DFT results

| compound | symmetry | method | remark | formation energy [eV/atom] | measured |
|---|---|---|---|---|---|
| 6H-ZnS | P63mc | WC | doubtful: it includes the strain energy of another functional's geometry | -0.8 | ZnS (zinc blende, F-43m): formation enthalpy -203 kJ/mol, or -1.05 eV/atom (298 K) |
| Ba5Bi2O2 | P4/mmm | GGA-PBEsol | - | -1.7 | - |
| CoCuNi2 | P2/m | r²SCAN | - | 0.1 | - |
| LaAuZnSb2 | P3m1 | r²SCAN | - | -0.7 | - |
| BeCdGe2P4 | I-4 | GGA-PBEsol | - | -0.1 | - |
| ScPd2Zn | P4/mmm | PET-OMat-S (machine-learned potential) | - | -0.7 | - |
| Sc2AgGa3 | P3m1 | vdW-DF2 | - | -0.4 | - |
| Sc2AlN3 | Pmmm | PET-OMat-S (machine-learned potential) | - | -1.6 | - |
| V2Rh3Ir3 | P-6m2 | LDA | doubtful: it includes the strain energy of another functional's geometry | -0.5 | - |
| MgGa4As4Se | R3m | GGA-PBEsol | - | -0.5 | - |
| MgPb3Sn2Se6 | P3m1 | optB86b-vdW | doubtful: it includes the strain energy of another functional's geometry | -0.6 | - |
| Al6As5Sb | P-4m2 | WC | doubtful: it includes the strain energy of another functional's geometry | -0.4 | - |
| MgSrNF | R3m | r²SCAN | - | -1.9 | - |
| Rb2SnHg2Te4 | C2/m | HSE | - | -0.6 | - |
| H2AsPZrO6 | P3 | LDA | - | -2.1 | - |
| MoPt3Cu2 | P4/mmm | mBEEF | - | -0.3 | - |
| SnZnS2 | P-3m1 | GGA-PBEsol | - | -0.4 | - |
| HfZr3Se6Te2 | P3m1 | r2SCAN+D3(BJ) | - | -1.4 | - |
| AuAl | Pnma | HSE | - | -0.4 | AuAl (phase not stated): formation enthalpy -77.4 kJ/mol, or -0.401 eV/atom (assumed ordered) |
| InAl2P2N | I-4m2 | LDA | - | -0.6 | - |
| TaWMo2 | C2/m | r2SCAN+D3(BJ)-ATM+SOC | - | -0.1 | - |
| KRb2F3 | I4/mmm | HSE | - | -2.5 | - |
| Cu2SnTe3 | Imm2 | r2SCAN+SOC | - | -0.2 | Cu2SnTe3 (phase not stated): formation enthalpy -118.7 kJ/mol (298 K, EMF) |
| Cd2La3In | P4/mmm | r2SCAN+rVV10 | - | -0.5 | - |
| Y4AsBiSb2 | Cmmm | LDA | - | -1.3 | - |
| MgIrPtZn | F-43m | LDA | - | -0.4 | - |
| Sc2HfCu2 | P-3m1 | LDA | - | 0.0 | - |
| Ta2CrRh9 | P-3m1 | PET-OMat-S (machine-learned potential) | - | -0.4 | - |
| CaZrIr2 | P4/mmm | HSE | - | -0.7 | - |
| Lu2CuAu | Fm-3m | r²SCAN | - | -0.6 | - |
| V6PdSb | Pm-3 | GGA-PBEsol | - | -0.1 | - |
| HfSn4S6Se4 | P3m1 | rVV10 | - | -0.6 | - |